First-principles data

NiCoRuSi6 [P3m1] (-1% uniaxial strain along [1-100]) was studied in SevenNet-l3i5 (machine-learned potential), where its average volume per atom equals 14 Å3/atom.
InGaAlSb3 [Cc] was studied in PET-OMat-S (machine-learned potential), where its bulk modulus equals 43 GPa.